{"formula": "Y at the Σ5 (210)[001] symmetric tilt grain boundary in bcc Mo", "case": "one solute atom per 0.89 nm²", "xc": "r²SCAN", "remark": "not checked against measurements", "free-surface segregation energy from a substitutional site in bulk Mo (negative if bound) (solute left where the cleavage finds it) [eV]": -2.47}
{"formula": "Ge at the Mo/SiO2 coincidence phase boundary, (110) plane of Mo against the O-terminated (0001) plane of α-quartz SiO2", "case": "one impurity atom per 1.19 nm², near-coincidence match of 17:6 surface cells, in-plane rotation 4.7°, misfit accommodated by straining SiO2 -0.9% and -4.3%", "xc": "r²SCAN", "remark": "not checked against measurements; an idealized interface, with no sites tried inside the SiO2; the partner has distorted; the conductor would break within itself first; the fracture surfaces are metastable; the bare oxygen-rich face may have a lower form", "free-surface segregation energy from a substitutional site in bulk Mo (negative if bound) (solute on the Mo fracture surface) [eV]": -3.19}
{"formula": "sulfur at the coincidence-lattice interface between Mo(110) and the N-terminated (000-1) face of wurtzite-structure AlN", "case": "one impurity atom per 0.84 nm², near-coincidence match of 6:5 surface cells, in-plane rotation 19.5°, misfit accommodated by straining AlN 1.4% and -0.6%", "xc": "r²SCAN", "remark": "not checked against measurements; an idealized interface, with no sites tried inside the AlN", "free-surface segregation energy from a substitutional site in bulk Mo (negative if bound) (solute on the Mo fracture surface) [eV]": -4.67}